Simulation summary

Formula, Symmetry, System, Theory, Remark, Result
a free-standing (011) film of 12 cation layers cut from polar orthorhombic (Pca21) HfO2, -, "polar axis c, with 1 × (OH⁻ added on the positive face and H⁺ added on the negative face) per 37 Å² cell", r²SCAN+rVV10, not checked against measurements; the bare film is only metastable, "ΔE_rxn per pair of charges added to the faces (clean-slab reference, H₂O consumed, exothermic if negative) -3.894 eV"
cubic ScAl, Pm3̄m, "vacancy-mediated migration of Mg, substitutional on the Sc site, paired with V_Sc", r2SCAN, -, net Bader charge of the Mg atom in the transition state 1.52 e; magnetic moment of Mg at the transition state 0 Bohr magnetons; relaxation volume ΔV_rel at the transition state -2.5 Å³; shortest Mg-Al interatomic distance at the saddle point 2.84 Å; shortest Mg-Sc interatomic distance at the saddle point 3.14 Å
wet chemical oxidation of the Si-Si bond in silicon (cluster model SiH₂(SiH₃)-SiH₃) by aqueous HO₂⁻, -, "2 extra explicit H2O, [etchant] = 1 M, multistep oxidation, not the lowest path found", r²SCAN-D4/SMD//B3LYP-D4, this method missed its lab check, Gibbs free energy of activation ΔG‡ at 25 °C for the greatest climb from the reactants or any previously reached minimum 30.0 kJ/mol
Y–O bond cleavage in YCl₂(H₂O)-OY(OH)₂(H₂O) (a cluster model of Y₂O₃) by F⁻ in aqueous solution, -, "3 addl. explicit H2O, 1 M etchant, alt. path (not lowest found), ligand association at the metal first", LC-ωPBE-D3(BJ)/SMD//B3LYP-D4, "this method missed its lab check; the metal has fewer neighbors than in many solids, so may react far more easily than its film; the metal may hold too few waters; ωB97M-V's barriers on metals are below measured ones; forms with a further bridge, which can be much lower, were left out", Gibbs free energy of activation ΔG‡ at 25 °C for the greatest climb from the reactants or any previously reached minimum 54.0 kJ/mol
beta-gallium oxide, -, "Mg on the Ga site adjacent to Fe on the Ga site, charge +1, spin 3/2, on the Ga site with 6 O at a mean 2.00 Å and the Ga site with 6 O at a mean 2.00 Å, about C1 symmetry, nucleus: Fe with 6 O at 1.75 to 1.98 Å, part of the defect and with the most spin", DD-PBE0 on HSE06 geometries, the ground state is unsure, Voronoi spin population of the atom 2.892 electrons
InP, F-43m, "P vacancy at the In core of the Lomer edge dislocation, Burgers vector 1/2⟨110⟩, line along ⟨110⟩, glide plane (001), core structure: 5/7 ring, one defect per 16.7 Å of line", HSE06 on r²SCAN geometries, not checked against measurements; the crystal between the cell's cores is strongly sheared, "lowest-formation-energy charge state in the dislocation core, EF at midgap 1 e; equilibrium charge state q in the bulk for EF = E_VBM + Eg/2 1 e; (+3/+1) transition level above the bulk valence band maximum for the defect in bulk material 0.28 eV; (+1/-1) transition level above the bulk valence band maximum for the defect in bulk material 1.07 eV"
non-crystalline In-Zn oxide of metal composition In:Zn = 2:1, -, "In atom (bonded to 6 O at 2.04 to 2.39 Å), no defects, quench #3", HSE06 on r²SCAN geometries, "such values missed their lab check, which had only other elements; a learned potential made the glass", ¹¹⁵In quadrupolar coupling constant C_Q -239 MHz
"dissociation of adsorbed SiH₃Cl into adsorbed SiH₃ and Cl on Br-covered, Si-terminated tetragonal WSi₂(112) (6.4 Br nm⁻²)", -, surface cell area 1.24 nm², harmonic transition-state theory on rev-vdW-DF2, "this method missed its lab check on clean surfaces' barriers; the layer has a lower arrangement that the search missed; the surface itself rearranges; the layer rearranges into a higher form than its reference, and a lower one may exist", "log₁₀ of the reaction probability per gas-surface collision at 300 °C, without blocking by the layer -16.2"
"Ge(100)-(2×1), with one Cl on each dimer atom", -, "one impact of a neutral 50 eV Ar atom, incident along the normal, aimed at a point 0.1 Å from the middle of the widest gap between the top atoms, on a line that passes 0.09 Å from Ge 2.6 Å below the top and 1.91 Å from Ge 4.0 Å below the top, slab at 0 K, depths below the host's highest atom, negative above it", r²SCAN molecular dynamics, "one trajectory, not a mean", distance from the impinging particle to its closest neighbor after 0.8 fs of simulation time 3.70 Å; distance from the impinging particle to its closest neighbor after 5 fs of simulation time 3.30 Å; distance from the impinging particle to its closest neighbor after 9.2 fs of simulation time 2.99 Å; distance from the impinging particle to its closest neighbor after 13.4 fs of simulation time 2.81 Å; distance from the impinging particle to its closest neighbor after 17.6 fs of simulation time 2.77 Å; distance from the impinging particle to its closest neighbor after 21.9 fs of simulation time 2.89 Å
4H-silicon carbide, -, "Ge on the Si site adjacent to F on the C site, ground-state configuration in each charge state", HSE06, its two charges lie on unlike sites or axes; not checked against measurements, "trap level Et − Ev (+1/+3) 0.87 eV; pressure derivative of the (+3/+1) level position above the valence-band maximum -2 meV/GPa; shift per unit pressure of the (+3/+1) trap depth measured from the conduction band edge, EC − ET 5 meV/GPa"
6-atom In cluster on the β-Si₃N₄(101̄0) surface terminated by 4.5 NH₂ and 4.5 NH per nm², -, "best structure from the search, no reaction with the substrate", PBEsol, the same calculation in r2SCAN+rVV10 missed its lab check, "energy gain per atom on clustering of isolated adatoms (positive if clustering is favourable) 1.16 eV; E_detach (one atom to an isolated adatom) 1.90 eV; average binding energy per atom of the supported cluster, free-atom reference (positive = bound) 1.92 eV; fragmentation energy into adsorbed clusters of 4 and 2 atoms 1.99 eV; fragmentation energy into adsorbed clusters of 3 and 3 atoms 2.30 eV"
α-cristobalite SiO₂(101) slab bearing 4.9 single silanols (≡Si-OH) per square nanometer of surface, -, "band of the symmetric N-H stretch of NH2 bonded to Hf (one mode per cell) at the reacting site after the step O-HfBr3* + NH3 → O-HfBr2(NH2)* + HBr (earlier: HfBr4 binds at O-H and loses Br as HBr), cell area 1.6 nm²", HSE06-D3(BJ), the product may have lower forms, mean bond length ⟨r⟩ of the stretching bonds 1.012 Å
"MgZnO₂ (Pmc21) with Sb replacing 12.5% of the Zn atoms, i.e. 2.6×10²¹ Sb atoms per cm³", -, "ordered alloy, periodic neutral dopants, undoped r2SCAN lattice, site symmetry m, no SOC", TASK on r²SCAN geometries, "not checked against measurements; the host is distorted throughout the cell; another form is close in energy, and other methods may prefer it", "change in VBM energy due to doping, with the host atom cores as reference -0.118 eV; Bloch spectral weight of the VB edge 83 %; fraction of the valence band edge state on antimony 0.2 %; VBM spin splitting (minority − majority) 0.021 eV"
wurtzite GaN, P63mc, "Fe on Ga's site next to interstitial Li, charge +1, spin 5/2, about Cs symmetry", DD-PBE0 on HSE06 geometries, -, summed spin population Σρ(Fe) 4.07 electrons; summed spin population Σρ(Ga) 0.11 electrons; summed spin population Σρ(Li) 0.01 electrons; summed spin population Σρ(N) 0.80 electrons
ZrSiO4, I41/amd, "N on O's site, charge +3, spin 1, about C1 symmetry, nucleus: O with 1 Si at 1.63 Å and 2 Zr at 2.12 to 2.35 Å, 2.7 Å from the atom with the most spin", HSE06, "this charge is never the stable one; a lower, rearranged state exists", "¹⁷O isotropic hyperfine coupling constant -4.43 MHz; axial component of the ¹⁷O hyperfine tensor, (A∥ − A_iso)/2 -2.26 MHz; ¹⁷O quadrupole coupling constant -2.97 MHz; asymmetry of the EFG tensor 0.83; Voronoi spin population of the atom 0.024 electrons; l = 0 projected spin population in the atom's PAW sphere 0.001 electrons"
Rh(111)-supported Ta6 cluster, -, minimum-energy surface-parallel geometry, PBEsol, -, closest Ta···Ta contact within the cluster 2.68 Å; d_min(Rh_surf) 2.35 Å; net Bader charge of the cluster 3.65 e; Hirshfeld-partitioned net spin moment on the supported cluster 1.2 Bohr magnetons; adhesion energy relative to the free cluster frozen in its supported geometry (positive = bound) 27.24 eV
Cu, Fm-3m, "randomly placed Mo atoms on Cu sites, 2.9 per 100 lattice sites, begun with parallel moments", LDA on PBEsol geometries, relaxed without spin, "g(EF), electronic density of states per atom at the Fermi level 0.36 states/(eV atom)"
tetragonal ordered Ga₀.₅Al₀.₅Sb, P4̄m2, "Pb on the Ga site, ordered alloy", DD-RSH-CAM, this method missed its lab check, highest stable charge state 1 e
bare TiN(100), -, "C atom (bonded to 3 F, and to Ti of the surface) of intact adsorbed CF3, coverage 0.86 per nm²", r²SCAN+rVV10, -, smallest bonded C–F distance 1.35 Å; C-F bond length (max) 1.52 Å; C–Ti(surf) bond length 2.27 Å; z coordinate relative to the highest non-hydrogen atom of the slab without adsorbate 2.1 Å
amorphous In₂O₃ (a-In₂O₃), -, "O atom (neighbours In at 2.14 Å (which has 5 O), In at 2.15 Å (6 O), In at 2.21 Å (5 O), In at 2.38 Å (6 O); 2.42 Å from the defect) at an O vacancy (charge 0; the missing O was bonded to 4 In; nearest metals In at 2.0 Å, In at 2.2 Å, In at 2.5 Å, In at 2.5 Å and In at 3.4 Å)", LAK with a full core hole on r²SCAN geometries, such values missed their lab check; a learned potential made the glass; it may ionize in a larger cell, "O K-edge XANES onset shift (same atom, with defect minus without) -0.76 eV; ΔE_centroid (O K-edge XAS, relative to the same atom without the defect) -0.16 eV"
gas-phase ion-pair formation e⁻ + HfF(NMe2) → HfF⁻ + NMe2⁺ (rearranged) + e⁻, -, -, r²SCAN-D4//ωB97X-D3(BJ), not checked against measurements, thermochemical reaction threshold ΔE(0 K) 9.37 eV
the reaction HCHO* → CH2* + O* on Ru(0001) precovered with 1.3 hfac per nm², -, "1.59 nm² cell, hfac: hexafluoroacetylacetonate", RPBE//rev-vdW-DF2, any barrier to entering the layer is left out, apparent activation energy relative to the gas-phase reactant 0.36 eV
gaseous ZnCl2(NHMe2), -, name: dichloro(dimethylamine)zinc, G0W0@ωB97X-D3(BJ)//ωB97X-D3(BJ), -, "binding energy of the occupied level numbered 1 from the HOMO, degenerate sets counted once 10.6 eV"
cubic ordered ZnSe₀.₂₅S₀.₇₅, P4̄3m, "As on the Zn site, ordered alloy", DD-RSH-CAM, -, emission FWHM at 300 K for hole capture in charge state 0 0.50 eV
amorphous In-Ga-Zn oxide (In:Ga:Zn = 1:4:1), -, "O atom (bonded to 2 In and 1 Ga; 3.35 Å from the defect) at an O vacancy holding one H (charge -1; as H on metal; the missing O was bonded to 3 Ga; nearest metals Ga at 1.6 Å, Ga at 1.7 Å, Ga at 2.1 Å, Ga at 3.4 Å and Ga at 3.5 Å)", HSE06 on r²SCAN geometries, "such values missed their lab check; a learned potential made the glass; metals trap two of the electrons, and in HSE06 such forms are almost never as stable as charge +1", electric quadrupole coupling constant C_Q of the O-17 nucleus 5.03 MHz
added lanthanum atom in densified amorphous SiO₂, -, "charge q = +3, EF − E_VBM = Eg/2, mean of the per-cell minimum-energy sites", PBEsol on r²SCAN geometries, not checked against measurements; the glass is a bond-switching model, heat of solution relative to bulk La -0.61 eV; E_sol (ref. free La atom) -5.36 eV
non-crystalline In-Ga oxide of metal composition In:Ga = 1:1, -, "O atom (neighbours Ga at 1.84 Å (which has 4 O), Ga at 1.88 Å (3 O), In at 2.17 Å (6 O); 2.49 Å from the defect) at an O vacancy (charge 0; the missing O was bonded to 1 In and 2 Ga; nearest metals Ga at 1.5 Å, In at 1.6 Å, Ga at 2.6 Å, Ga at 3.3 Å and In at 3.4 Å), broadening of 1 eV, energy axis shifted so the ZnO peak matches experiment", r²SCAN with half a core hole, such values missed their lab check; a learned potential made the glass, O K-edge XANES onset energy at σ = 0.25 Mb 532.16 eV; O K-edge XAS centroid (528–548 eV) 539.12 eV; oxygen K-edge absorption peak energy (1st of 2 peaks) 535.1 eV; O K-edge photoabsorption peak location (no. 2 of 2) 539.1 eV
V2AlC, P63/mmc, "O migration by the interstitial mechanism, in the fastest direction, within the (001) plane, under 1 bar of O2, as if the solution stayed dilute and no compound formed", PBEsol + harmonic transition-state theory on rescaled r²SCAN geometries and vibrations, "not checked against measurements; one saddle of the network is mostly a move of host atoms, with an assumed prefactor; beyond the dilute limit, so only a formal value", common logarithm of the permeability coefficient in atoms per metre per second at 100 °C 33.7; common logarithm of the permeability coefficient in atoms per metre per second at 400 °C 26.5; common logarithm of the permeability coefficient in atoms per metre per second at 800 °C 23.2
Si(110)–SiO₂ interface, -, O atom (bonded to 2 Si at 1.62 Å with an angle of 127°; 2.2 Å from the defect's centre; 5.3 Å into the amorphous SiO2 from the interface) at a Si dangling bond (backed by three O) with added Cl (charge 0; 4.6 Å into the amorphous SiO2 from the interface) in a stack, PBEsol ΔSCF on HSE06 geometries, atoms' shifts narrowly missed their lab check; one small model of the interface, "core-level shift (CLS) of O 1s from its mean binding energy inside the pristine (defect-free) amorphous SiO₂ 0.00 eV; initial-state term of the O 1s XPS chemical shift, measured from the mean peak position within the amorphous SiO₂ layer of the model without the defect 0.07 eV; core-hole screening part of the oxygen 1s XPS peak shift from the mean position inside the defect-free amorphous SiO₂ layer -0.07 eV"
amorphous Ga-Zn oxide (Ga:Zn = 1:1), -, "O atom (bonded to 2 Ga and 1 Zn; 3.29 Å from the defect) at an O vacancy holding one H (charge +1; as H on metal; the missing O was bonded to 2 Ga and 1 Zn; nearest metals Ga at 1.8 Å, Zn at 2.1 Å, Ga at 2.8 Å, Zn at 2.9 Å and Ga at 3.2 Å)", LAK on r²SCAN geometries, such values missed their lab check; a learned potential made the glass, electric quadrupole coupling constant C_Q of the O-17 nucleus 4.35 MHz
product complex of the gas-phase protolysis Ni(CH2CHCH2)Cp + CH3CH(CH3)OH → Ni(CH3CH(CH3)O)Cp + CH3CHCH2, -, S = 0, ωB97X-D3(BJ), -, d(Ni–C) for the bond broken by the reaction 2.05 Å; Mayer bond order of the reaction's scissile Ni–C bond 1.15; d(H–O) for the bond broken by the reaction 2.48 Å; Mayer bond order of the reaction's scissile H–O bond 0.00; r_Ni–O (bond formed during the reaction) 1.82 Å; Ni-O Mayer bond order (bond formed by the reaction) 0.79
product complex of the gas-phase ligand exchange Hf(N(CH3)2)4 + Al(CH3)3 → Hf(N(CH3)2)3(CH3) + Al(N(CH3)2)(CH3)2, -, S = 0, r²SCAN-D4//ωB97X-D3(BJ), not checked against measurements, relative enthalpy ΔH at 298 K (isolated reactants taken as zero) -156.1 kJ/mol